Compound & System & Method & Remark & Result \\
\hline
Mg diffusion along the Cu(111)/O-terminated α-quartz SiO$_2$(0001) coincidence interface & 4:1 surface unit cells, twist angle 0°, in-plane strain in SiO$_2$ of 2.8% and 2.8% & r²SCAN & this method missed its lab check; an idealized interface; the defect probably lies lower away from the interface & energy of the substitutional Mg above the most stable state of Mg there 1.03 eV \\
Mg diffusion along the coincidence interface of Cu(111) with N-terminated wurtzite AlN(000-1) & 13:9 surface unit cells, twist angle 13.9°, in-plane strain in AlN of -2.2% and -2.2% & r²SCAN & this method missed its lab check; an idealized interface; the cell's two interfaces act on each other across the thin layer & energy of the substitutional Mg above the most stable state of Mg there 0.00 eV; energy of the pair of substitutional Mg and a vacancy on Cu sites above the most stable state of Mg there 0.43 eV; energy of the Mg interstitial or interstitialcy above the most stable state of Mg there 0.01 eV \\
Mg solute diffusion along the fcc-Al Σ7 (321)/[$\bar{1}$11] symmetric tilt GB & - & RPBE & the same calculation in r2SCAN missed its lab check & energy of the substitutional Mg above the most stable state of Mg there 0.00 eV; energy of the pair of substitutional Mg and a vacancy on Al sites above the most stable state of Mg there 0.22 eV; energy of the Mg interstitial or interstitialcy above the most stable state of Mg there 0.30 eV \\
diffusion of Mg within the plane of the Σ3 (112)/[1$\bar{1}$0] symmetric tilt GB of FCC Rh & - & RPBE & the same calculation in r2SCAN missed its lab check & energy of the substitutional Mg above the most stable state of Mg there 0.00 eV; energy of the pair of substitutional Mg and a vacancy on Rh sites above the most stable state of Mg there 1.02 eV; energy of the Mg interstitial or interstitialcy above the most stable state of Mg there 2.36 eV \\